Simulation summary

Compound  Symmetry  Theory  Result
Mo2Fe3B2  Cmmm  r²SCAN  ⟨q$_{Bader}$⟩(Mo) 0.69 e; ⟨q$_{Bader}$⟩(Fe) 0.03 e; ⟨q$_{Bader}$⟩(B) -0.74 e
Ni5Pt7  Cmmm  r²SCAN  ⟨q$_{Bader}$⟩(Ni) 0.41 e; ⟨q$_{Bader}$⟩(Pt) -0.29 e
Rb$_3$CeP$_2$S$_8$  P2$_1$  r2SCAN+rVV10  ⟨q$_{Bader}$⟩(Rb) 0.84 e; ⟨q$_{Bader}$⟩(Ce) 1.92 e; ⟨q$_{Bader}$⟩(P) 1.63 e; ⟨q$_{Bader}$⟩(S) -0.96 e
Mn2Co3Ge  P-3m1  r²SCAN  ⟨q$_{Bader}$⟩(Mn) 0.54 e; ⟨q$_{Bader}$⟩(Co) -0.34 e; ⟨q$_{Bader}$⟩(Ge) -0.07 e
Cs$_2$KAg$_2$Br$_7$ (cesium potassium silver bromide)  I4/mmm  r2SCAN+rVV10  ⟨q$_{Bader}$⟩(Cs) 0.85 e; ⟨q$_{Bader}$⟩(K) 0.88 e; ⟨q$_{Bader}$⟩(Ag) 0.64 e; ⟨q$_{Bader}$⟩(Br) -0.55 e
K$_2$Ag$_2$SiS$_4$  Fddd  r²SCAN  ⟨q$_{Bader}$⟩(K) 0.84 e; ⟨q$_{Bader}$⟩(Ag) 0.35 e; ⟨q$_{Bader}$⟩(Si) 2.65 e; ⟨q$_{Bader}$⟩(S) -1.25 e
intermetallic Ta$_6$Nb$_5$W  Immm  r²SCAN  ⟨q$_{Bader}$⟩(Ta) 0.05 e; ⟨q$_{Bader}$⟩(Nb) 0.14 e; ⟨q$_{Bader}$⟩(W) -1.01 e
SmGdV2O8  I-4m2  r²SCAN  ⟨q$_{Bader}$⟩(Sm) 2.29 e; ⟨q$_{Bader}$⟩(Gd) 2.26 e; ⟨q$_{Bader}$⟩(V) 2.27 e; ⟨q$_{Bader}$⟩(O) -1.13 e
Dy$_5$Ge$_3$B  P6$_3$/mcm  r²SCAN  ⟨q$_{Bader}$⟩(Dy) 1.46 e; ⟨q$_{Bader}$⟩(Ge) -1.87 e; ⟨q$_{Bader}$⟩(B) -1.69 e
Rb$_2$CeP$_2$S$_7$  C2  r2SCAN+rVV10  ⟨q$_{Bader}$⟩(Rb) 0.84 e; ⟨q$_{Bader}$⟩(Ce) 1.92 e; ⟨q$_{Bader}$⟩(P) 1.51 e; ⟨q$_{Bader}$⟩(S) -0.95 e
In$_6$I$_3$BrCl$_2$  C2/m  r2SCAN+rVV10  ⟨q$_{Bader}$⟩(In) 0.65 e; ⟨q$_{Bader}$⟩(I) -0.58 e; ⟨q$_{Bader}$⟩(Br) -0.70 e; ⟨q$_{Bader}$⟩(Cl) -0.74 e
TiPt$_6$Sb (titanium platinum antimonide)  P4/mmm  r²SCAN  ⟨q$_{Bader}$⟩(Ti) 1.71 e; ⟨q$_{Bader}$⟩(Pt) -0.44 e; ⟨q$_{Bader}$⟩(Sb) 0.92 e
intermetallic TaPd$_7$Pt$_4$  P$\bar{1}$  r²SCAN  ⟨q$_{Bader}$⟩(Ta) 1.78 e; ⟨q$_{Bader}$⟩(Pd) -0.07 e; ⟨q$_{Bader}$⟩(Pt) -0.31 e
intermetallic NbMnRu$_2$  P4/mmm  r²SCAN  ⟨q$_{Bader}$⟩(Nb) 1.27 e; ⟨q$_{Bader}$⟩(Mn) 0.67 e; ⟨q$_{Bader}$⟩(Ru) -0.97 e
intermetallic LaCu$_3$  Pmmn  r²SCAN  ⟨q$_{Bader}$⟩(La) 1.39 e; ⟨q$_{Bader}$⟩(Cu) -0.46 e
Ca$_2$ZrPt$_3$Si$_4$ (calcium zirconium platinum silicide)  P$\bar{4}$m2  r²SCAN  ⟨q$_{Bader}$⟩(Ca) 1.43 e; ⟨q$_{Bader}$⟩(Zr) 1.52 e; ⟨q$_{Bader}$⟩(Pt) -1.88 e; ⟨q$_{Bader}$⟩(Si) 0.31 e